Calculated properties

A lead atom occupying a copper lattice site (6-fold site) in BaCu$_{4}$P$_{2}$ (space group R$\bar{3}$m) (site fraction 1/16) was studied in AM05, where its density of states within about 0.4 eV of the Fermi level equals 0.246 states/eV per atom. Ti$_{3}$MoSi$_{4}$ (space group Cmc2$_{1}$) was studied in TASK, where its density of states within about 0.4 eV of the Fermi level equals 0.526 states/eV per atom. Within DFT (PBEsol), a neutral carbon vacancy (next to 6 Nb) in Zr$_{2}$Nb$_{2}$C$_{3}$ (space group R$\bar{3}$m) (28 atoms/cell) is found to have a density of states within about 0.4 eV of the Fermi level of 0.458 states/eV per atom. Within HSE06+D3(BJ), neutral interstitial antimony in Ti$_{2}$SbTe$_{2}$ (space group R$\bar{3}$m) (35 atoms/cell) is found to have a density of states within about 0.4 eV of the Fermi level of 0.477 states/eV per atom. Within DFT (PBEsol), an iridium atom occupying a rhodium lattice site (site 3 of 3) in LaRh$_{3}$ (space group C2/m) (site fraction 1/27) is found to have a density of states within about 0.4 eV of the Fermi level of 0.991 states/eV per atom. Sb substituting for Sn in ZrPt6Sn (space group P4/mmm) (1 in 4) was studied in N12, where its density of states within about 0.4 eV of the Fermi level equals 0.329 states/eV per atom. Within rVV10, Ti10TaNb (space group C2/m) is found to have a density of states within about 0.4 eV of the Fermi level of 1.605 states/eV per atom. Within hybrid DFT (HSE06), Sn substituting for Mg (next to 3 Ni and 5 Rh) in Mg4Rh3Ni (space group R-3m) (1 in 16) is found to have a density of states within about 0.4 eV of the Fermi level of 0.332 states/eV per atom. Within HSE12, a neutral copper vacancy in Ir$_{2}$CuAl$_{4}$ (space group R$\bar{3}$m) (49 atoms/cell) is found to have a density of states within about 0.4 eV of the Fermi level of 0.204 states/eV per atom. La$_{8}$AsP$_{2}$NS$_{3}$ (space group C2/m) was studied in GAM, where its density of states within about 0.4 eV of the Fermi level equals 1.115 states/eV per atom and its energy of mixing from La8P3NS3 and La8As3NS3 in the R-3m structure equals 2.891 meV/atom. Within DFT (r2SCAN), a neutral Zn-on-Cu antisite (5-fold site) in La3Cu4Zn7 (space group C2/m) (28-atom cell) is found to have a density of states within about 0.4 eV of the Fermi level of 0.507 states/eV per atom. Within PBEsol+SOC, In2Ir2O7 (space group Fd-3m) is found to have a density of states within about 0.4 eV of the Fermi level of 0.512 states/eV per atom. Hf substituting for Ta in MgTaRu2 (space group Fm-3m) (12.5% Hf) was studied in DFT (PBEsol), where its density of states within about 0.4 eV of the Fermi level equals 0.753 states/eV per atom. Neutral interstitial nickel in Ca$_{2}$CoNi$_{3}$As$_{4}$ (space group P$\bar{4}$m2) (30 atoms/cell) was studied in DFT (r2SCAN), where its density of states within about 0.4 eV of the Fermi level equals 0.445 states/eV per atom, its spin polarisation near the Fermi level equals -7.47 %, its net spin moment of the cell equals 5.138 μB and its largest spin moment on one atom equals 1.390 μB. Within DFT (r2SCAN), neutral interstitial platinum in La$_{2}$ScPt$_{3}$Si$_{4}$ (space group P$\bar{4}$m2) (30 atoms/cell) is found to have a density of states within about 0.4 eV of the Fermi level of 0.387 states/eV per atom. Within rMS-RPBEl, ScSi (scandium monosilicide) (space group P2$_{1}$/m) is found to have a density of states within about 0.4 eV of the Fermi level of 0.500 states/eV per atom. A carbon atom occupying a boron lattice site (C_B) (3-fold site) in B₆Fe₂U (space group Immm) (1 in 18) was studied in DFT (r2SCAN), where its density of states within about 0.4 eV of the Fermi level equals 0.514 states/eV per atom, its spin polarisation near the Fermi level equals 33.37 %, its net spin moment of the cell equals 6.547 μB and its largest spin moment on one atom equals 1.842 μB. Within r2SCAN+rVV10, a phosphorus atom occupying a carbon lattice site in Sc$_{8}$C$_{2}$N$_{3}$ (space group C2/m) (site fraction 1/4) is found to have a density of states within about 0.4 eV of the Fermi level of 0.440 states/eV per atom. Within DFT (r2SCAN), a neutral Cu-on-U antisite in CsUCuSe3 (space group Cmcm) (36-atom cell) is found to have a density of states within about 0.4 eV of the Fermi level of 0.286 states/eV per atom, a spin polarisation near the Fermi level of 91.90 %, a net spin moment of the cell of 7 μB and a largest spin moment on one atom of 1.927 μB. Within DFT (PBEsol), Nb$_{3}$MoCoNiCu$_{2}$ (space group Pmm2) is found to have a density of states within about 0.4 eV of the Fermi level of 0.978 states/eV per atom, a spin polarisation near the Fermi level of -0.69 %, a largest spin moment on one atom of 0.206 μB and an energy of mixing from Nb3MoCo2Cu2 and Nb3MoNi2Cu2 in the P4mm structure of 0.341 meV/atom. A tellurium atom occupying a selenium lattice site (next to 3 W) in TaWS$_{2}$Se$_{2}$ (space group R3m) (site fraction 1/8) was studied in r2SCAN+D3(BJ) (remark: doubtful: the average over energy may be far from the value at the Fermi level itself, and can even change the other way), where its density of states within about 0.4 eV of the Fermi level equals 0.336 states/eV per atom. Sr6NbO8 (space group I4/mmm) was studied in DFT (r2SCAN), where its density of states within about 0.4 eV of the Fermi level equals 0.439 states/eV per atom. A neutral germanium vacancy (site 6 of 13) in Sn$_{3}$Ge$_{13}$ (space group Cm) (48 atoms/cell) was studied in DFT (PBEsol), where its density of states within about 0.4 eV of the Fermi level equals 0.185 states/eV per atom. Within WC, Rh$_{2}$NiGa$_{3}$ (space group P4/mmm) is found to have a density of states within about 0.4 eV of the Fermi level of 0.463 states/eV per atom.